First-principles data

Within PBEsol ΔSCF on r²SCAN+rVV10 geometries, a surface Hf atom (bonded to 6 O, and to Cl of the adsorbate; 3.3 Å below the adsorbate-free surface's top heavy atom) beside intact adsorbed AlCl3 on amorphous HfO2 with a surface OH density of 6.7 nm⁻² (coverage 0.84 per nm²) (remark: its lab check passed, but had no case like this; one small patch, and a learned potential made the glass; its calibration, in a metal, may not carry over; a bond of the surface opens; less sure for a transition metal in a compound) is found to have a Hf 4f7/2 BE (vs. E_vac of the adsorbate-free surface, one-point calibration to experiment) of 20.50 eV.

Within HSE06 ΔSCF on r²SCAN+rVV10 geometries, a Hf atom (bonded to 4 Br, and to 2 O of the surface) of intact adsorbed HfBr4 on amorphous SiO2 with a surface OH density of 4.1 nm⁻² (coverage 0.69 per nm²) (remark: its lab check passed, but had no case like this; one small patch, and a learned potential made the glass; the surface is metastable, as it has a lower form; its calibration, in a metal, may not carry over; less sure for a transition metal in a compound) is found to have a Hf 4f7/2 BE (vs. E_vac of the adsorbate-free surface, one-point calibration to experiment) of 22.92 eV.

Within PBEsol ΔSCF on r²SCAN+rVV10 geometries, a Hf atom (bonded to 4 I, and to 2 Ru and 2 Al of the surface) of intact adsorbed HfI4 on RuAl(110) (clean surface) (coverage 1.00 per nm²) (remark: its lab check passed, but had no case like this; partly dissociated, with a bond stretched by over 18%; its calibration, in a metal, may not carry over; less sure for a transition metal in a compound) is found to have a Hf 4f7/2 binding energy (referenced to the Fermi level, calibrated to one measured line) of 15.28 eV.

A Hf atom (bonded to 4 O) of gaseous tetraisopropoxohafnium (Hf(OiPr)4) (isolated molecule) was studied in HSE06 ΔSCF on r²SCAN+rVV10 geometries (remark: its lab check passed, but lacked some of these elements; its calibration, in a metal, may not carry over; less sure for a transition metal in a compound), where its Hf 4f7/2 BE (vs. E_vac, one-point calibration to experiment) equals 21.23 eV.

A Hf atom (in Cl3Hf; bonded to 3 Cl, and to 3 O of the surface) of the adsorbed product of the step HfCl4 → HfCl3* + Cl* on bare r-TiO2(110) (rutile phase) (coverage 0.87 per nm²) was studied in PBEsol ΔSCF on r²SCAN+rVV10 geometries (remark: its lab check passed, but had no case like this; its calibration, in a metal, may not carry over; the product may have lower forms; less sure for a transition metal in a compound), where its Hf 4f7/2 BE (vs. E_vac of the adsorbate-free surface, one-point calibration to experiment) equals 22.11 eV.

Within r²SCAN ΔSCF on r²SCAN+rVV10 geometries, a Hf atom (bonded to 2 Cl and 10 C) of intact adsorbed HfCp2Cl2 on bare Cu(111) (coverage 1.14 per nm²) (remark: its lab check passed, but had no case like this; its calibration, in a metal, may not carry over; a charge-transfer final state, so the main line may lie higher; less sure for a transition metal in a compound) is found to have a Hf 4f7/2 binding energy (referenced to the Fermi level, calibrated to one measured line) of 16.35 eV.

Within r²SCAN ΔSCF on r²SCAN+rVV10 geometries, a Hf atom (bonded to 4 O, and to O of the surface) of intact adsorbed Hf(OEt)4 on hydroxylated (0001) surface of α-Al2O3 with a bridging OH density of 15.3 nm⁻² (coverage 0.73 per nm²) (remark: its lab check passed, but had no case like this; its calibration, in a metal, may not carry over; less sure for a transition metal in a compound) is found to have a Hf 4f7/2 BE (vs. E_vac of the adsorbate-free surface, one-point calibration to experiment) of 20.87 eV.

Within PBEsol ΔSCF on r²SCAN+rVV10 geometries, a Hf atom (in Br3Hf; bonded to 3 Br, and to 4 N of the surface) of the adsorbed product of the step N-H* + HfBr4 → N-HfBr3* + HBr on (0001) face of beta-Si3N4 bearing 6.0 NH2 and 6.0 NH species per square nanometre (coverage 0.67 per nm²) (remark: its lab check passed, but had no case like this; its calibration, in a metal, may not carry over; the product may have lower forms; less sure, as electrons probably drifted into a level that the hole pulls down; less sure for a transition metal in a compound) is found to have a Hf 4f7/2 BE (vs. E_vac of the adsorbate-free surface, one-point calibration to experiment) of 19.87 eV.

Within r²SCAN ΔSCF on r²SCAN+rVV10 geometries, a Hf atom (in Cl2Hf; bonded to 2 Cl, and to N of the surface) of the adsorbed product of the step HfCl3* → HfCl2* + Cl* (earlier: HfCl4 dissociates at its bond to Cl) on TiN(100) (clean surface) (coverage 0.86 per nm²) (remark: its lab check passed, but had no case like this; its calibration, in a metal, may not carry over; the product may have lower forms; less sure for a transition metal in a compound) is found to have a Hf 4f7/2 binding energy (referenced to the Fermi level, calibrated to one measured line) of 15.14 eV.